Task: estimate the r²SCAN+rVV10 result for Sr-substituted ZnO in the layered hexagonal phase, kept flat, with Sr at 25% cation-site occupancy (relaxed lattice parameters and positions (zero stress), one Zn36Sr12O48 SQS, no configurational averaging).
Answer: volume per cation site 26.29 Å³ and c/a ratio 1.333

Task: estimate the r²SCAN+rVV10 result for Ca,Ta-codoped polar orthorhombic ZrO2 (Pca2₁) with 3.12% Ca and 6.25% Ta on the cation sites (zero external stress, one special quasi-random Zr29Ta2CaO64 cell, domain-wall-free switching with interchange of the spacer and polar layers) (remark: the band's highest image may be no saddle; another path to the same state is lower).
Answer: volume per cation site (at the transition state) 36.61 Å³ and calculated band gap (at the transition state) 4.7 eV

Q: What does r²SCAN+rVV10 give for indium-doped Hf0.5Zr0.5O2, antipolar orthorhombic phase (Pbca), 18.8% of cation sites doped, 4.69% of oxygen sites vacant as compensation (relaxed lattice parameters and positions (zero stress), one Hf13Zr13In6O61 SQS, no configurational averaging)?
A: The volume per cation site is 33.56 Å³.

Task: estimate the r²SCAN+rVV10 result for Ga-substituted Al0.75Sc0.25N in the layered hexagonal phase, kept flat, with Ga at 8.33% cation-site occupancy (εxx = εyy = -2% referred to the wurtzite phase's (0001) plane, one SQS realization, Al32Sc12Ga4N48).
Answer: volume per cation site 20.00 Å³, c/a ratio 1.465 and mean in-plane stress (positive if tensile) -42.2 GPa

Task: estimate the r²SCAN+rVV10 result for wurtzite ZnO with Mg on 16.7% of the cation sites ((0001) film at -1% biaxial strain, one quasi-random Zn40Mg8O48 cell).
Answer: volume per cation site 23.20 Å³, c/a ratio 1.636, mean internal parameter u 0.3758 and mean in-plane stress (positive if tensile) -2.2 GPa

Task: estimate the r²SCAN+rVV10 result for polar orthorhombic (Pca21) ZrO2 with Al on 6.25% of the cation sites and compensating vacancies on 1.56% of the O sites (clamped to the polar phase's (001) plane at +2% biaxial strain, in its own lowest orientation, one quasi-random Zr30Al2O63 cell).
Answer: volume per cation site 34.37 Å³ and mean in-plane stress (positive if tensile) 5.5 GPa

Task: estimate the r²SCAN+rVV10 result for scandium-doped wurtzite AlN (33.3% of cation sites) ((0001) film, biaxial strain ε = 0%, one Al32Sc16N48 quasirandom cell, lowest-lying unconstrained +P to −P path found, 48 f.u.).
Answer: volume per cation site (at the transition state) 23.17 Å³, c/a ratio (at the transition state) 1.543 and calculated band gap (at the transition state) 3.4 eV

Q: What does r²SCAN+rVV10 give for magnesium-doped wurtzite ZnO (33.3% of cation sites) ((0001)-oriented film at +2% epitaxial strain, biaxial, one Zn32Mg16O48 special quasirandom structure, uniform switching through the hexagonal layered (h-BN-type) phase)?
A: The volume per cation site (at the transition state) is 21.49 Å³, the c/a ratio (at the transition state) is 1.377 and the calculated band gap (at the transition state) is 2.3 eV.

Task: estimate the r²SCAN+rVV10 result for polar orthorhombic (Pca21) Hf0.5Zr0.5O2 with N on 1.56% of the anion sites and F on 1.56% of the anion sites (relaxed lattice parameters and positions (zero stress), one Hf16Zr16O62NF SQS, no configurational averaging).
Answer: volume per cation site 33.58 Å³ and mean polar displacement of the anions from their fluorite sites 0.285 Å

Q: What does r²SCAN+rVV10 give for boron-doped wurtzite AlN (8.33% of cation sites) ((0001)-oriented film at -1% epitaxial strain, biaxial, one Al44B4N48 special quasirandom structure, uniform switching through the hexagonal layered (h-BN-type) phase)?
A: The volume per cation site (at the transition state) is 18.51 Å³, the c/a ratio (at the transition state) is 1.536 and the calculated band gap (at the transition state) is 4.3 eV.

Task: estimate the r²SCAN+rVV10 result for Pca2₁ Hf0.5Zr0.5O2 with 6.25% Al on cation sites, compensated by vacancies on 1.56% of O sites ((001) film, 0% biaxial strain, Hf15Zr15Al2O63 SQS cell, homogeneous polarization switching with polar and spacer layers interchanged).
Answer: volume per cation site (at the transition state) 33.32 Å³ and calculated band gap (at the transition state) 4.0 eV

Q: What does r²SCAN+rVV10 give for AlN (wurtzite), Zn content 8.33% and V content 4.17% of cation sites (relaxed lattice parameters and positions (zero stress), one Al42Zn4V2N48 SQS, no configurational averaging)?
A: The volume per cation site is 21.05 Å³, the c/a ratio is 1.603 and the mean internal parameter u is 0.3815.

Task: estimate the r²SCAN+rVV10 result for In-substituted Al0.83Sc0.17N in the layered hexagonal phase, kept flat, with In at 2.08% cation-site occupancy (relaxed lattice parameters and positions (zero stress), one Al39Sc8InN48 SQS, no configurational averaging).
Answer: volume per cation site 20.80 Å³ and c/a ratio 1.257

Q: What does r²SCAN+rVV10 give for wurtzite Al0.75Sc0.25N with Lu on 4.17% of the cation sites (stress-free, one quasi-random Al34Sc12Lu2N48 cell, uniform polarization reversal through the layered hexagonal structure)?
A: The volume per cation site (at the transition state) is 21.81 Å³, the c/a ratio (at the transition state) is 1.282 and the calculated band gap (at the transition state) is 2.2 eV.

Q: What does r²SCAN+rVV10 give for Sn-doped polar orthorhombic (Pca2_1) HfO2 with Sn on 6.25% of the cation sites and uncompensated vacancies on 3.12% of the O sites (relaxed lattice parameters and positions (zero stress), one Hf30Sn2O62 SQS, no configurational averaging)?
A: The volume per cation site is 33.23 Å³ and the mean polar displacement of the anions from their fluorite sites is 0.276 Å.

Q: What does r²SCAN+rVV10 give for polar orthorhombic (Pca21) HfO2 ((111) epitaxial film, in-plane biaxial strain -1%)?
A: The volume per cation site is 32.71 Å³, the mean polar displacement of the anions from their fluorite sites is 0.293 Å and the mean in-plane stress (positive if tensile) is -4.3 GPa.

Task: estimate the r²SCAN+rVV10 result for titanium-doped Hf0.5Zr0.5O2 in the polar Pca2_1 phase, Ti on 6.25% of cation sites ((111) film, +1% biaxial strain, Hf15Zr15Ti2O64 SQS cell, homogeneous polarization switching with polar and spacer layers interchanged) (remark: another path to the same state is lower).
Answer: volume per cation site (at the transition state) 35.17 Å³ and calculated band gap (at the transition state) 3.8 eV

Q: What does r²SCAN+rVV10 give for wurtzite GaN with La on 8.33% of the cation sites ((0001) film at -3% biaxial strain, one quasi-random Ga44La4N48 cell, uniform polarization reversal through the layered hexagonal structure)?
A: The volume per cation site (at the transition state) is 25.80 Å³, the c/a ratio (at the transition state) is 1.905 and the calculated band gap (at the transition state) is 1.4 eV.

Q: What does r²SCAN+rVV10 give for polar orthorhombic (Pca21) Hf0.5Zr0.5O2 ((111) film, biaxial strain ε = -1%, one Hf16Zr16O64 quasirandom cell, lowest-lying unconstrained +P to −P path found, 32 f.u.)?
A: The volume per cation site (at the transition state) is 33.37 Å³ and the calculated band gap (at the transition state) is 4.7 eV.

Task: estimate the r²SCAN+rVV10 result for AlN in the flat-layer P6_3/mmc-type hexagonal structure (planarity imposed), with Mg on 33.3% and V on 16.7% of cation sites (relaxed lattice parameters and positions (zero stress), one Al24Mg16V8N48 SQS, no configurational averaging).
Answer: volume per cation site 20.76 Å³ and c/a ratio 1.229

Q: What does r²SCAN+rVV10 give for tetragonal (P42/nmc) Hf0.5Zr0.5O2 co-doped with Gd on 3.12% and Sc on 3.12% of the cation sites, with compensating vacancies on 1.56% of the O sites (relaxed lattice parameters and positions (zero stress), one Hf15Zr15GdScO63 SQS, no configurational averaging)?
A: The volume per cation site is 33.34 Å³.

Task: estimate the r²SCAN+rVV10 result for centrosymmetric orthorhombic (Pbcn) Hf0.5Zr0.5O2 with Si dopants on 18.8% of the metal sites (relaxed lattice parameters and positions (zero stress), one Hf13Zr13Si6O64 SQS, no configurational averaging).
Answer: volume per cation site 33.07 Å³

Q: What does r²SCAN+rVV10 give for zirconium-doped HfO2 in the polar Pca2_1 phase, Zr on 25% of cation sites (fully relaxed, one Hf24Zr8O64 SQS, lowest unconstrained polarization switching pathway found for 32 f.u.)?
A: The volume per cation site (at the transition state) is 33.02 Å³ and the calculated band gap (at the transition state) is 4.7 eV.

Q: What does r²SCAN+rVV10 give for Al,Ta-codoped polar orthorhombic HfO2 (Pca2₁) with 6.25% Al and 6.25% Ta on the cation sites (fully relaxed, one Hf28Al2Ta2O64 SQS, lowest unconstrained polarization switching pathway found for 32 f.u.)?
A: The volume per cation site (at the transition state) is 33.06 Å³ and the calculated band gap (at the transition state) is 4.4 eV.

Task: estimate the r²SCAN+rVV10 result for polar orthorhombic (Pca21) Hf0.5Zr0.5O2 with Cd on 6.25% of the cation sites and compensating vacancies on 3.12% of the O sites (stress-free, one quasi-random Hf15Zr15Cd2O62 cell).
Answer: volume per cation site 33.74 Å³ and mean polar displacement of the anions from their fluorite sites 0.272 Å

Q: What does r²SCAN+rVV10 give for Al0.67Sc0.33N (wurtzite), Zn content 2.08% and Si content 2.08% of cation sites (relaxed lattice parameters and positions (zero stress), one Al30Sc16SiZnN48 SQS, no configurational averaging)?
A: The volume per cation site is 23.01 Å³, the c/a ratio is 1.535 and the mean internal parameter u is 0.3943.

Q: What does r²SCAN+rVV10 give for GaN (wurtzite), Mg content 12.5% and Hf content 12.5% of cation sites (fully relaxed, one Ga36Mg6Hf6N48 SQS, lowest unconstrained polarization switching pathway found for 48 f.u.)?
A: The volume per cation site (at the transition state) is 24.28 Å³, the c/a ratio (at the transition state) is 1.602 and the calculated band gap (at the transition state) is 1.9 eV.

Q: What does r²SCAN+rVV10 give for GaN in the B4 (wurtzite) structure ((0001) epitaxial film, in-plane biaxial strain -3%)?
A: The volume per cation site is 21.59 Å³, the c/a ratio is 1.704, the mean internal parameter u is 0.3686 and the mean in-plane stress (positive if tensile) is -15.2 GPa.

Task: estimate the r²SCAN+rVV10 result for antipolar orthorhombic Pbca HfO2 with a cerium cation fraction of 6.25% (in-plane lattice fixed to the polar phase's (001) plane at +2% biaxial strain, most stable orientation of this phase, one Hf30Ce2O64 special quasirandom structure).
Answer: volume per cation site 34.08 Å³ and mean in-plane stress (positive if tensile) 7.7 GPa

Q: What does r²SCAN+rVV10 give for AlN (wurtzite), Ca content 8.33% and Si content 8.33% of cation sites ((0001) film, biaxial strain ε = -2%, one Al40Ca4Si4N48 quasirandom cell, lowest-lying unconstrained +P to −P path found, 48 f.u.)?
A: The volume per cation site (at the transition state) is 20.99 Å³, the c/a ratio (at the transition state) is 1.663 and the calculated band gap (at the transition state) is 3.5 eV.

Task: estimate the r²SCAN+rVV10 result for antipolar orthorhombic (Pbca) ZrO2 with Sn on 25% of the cation sites (stress-free, one quasi-random Zr24Sn8O64 cell).
Answer: volume per cation site 33.40 Å³

Q: What does r²SCAN+rVV10 give for Al/F co-doped HfO2 (antipolar o-phase, Pbca, 6.25% Al on cation sites, 3.12% F on anion sites) (relaxed lattice parameters and positions (zero stress), one Hf30Al2O62F2 SQS, no configurational averaging)?
A: The volume per cation site is 32.55 Å³.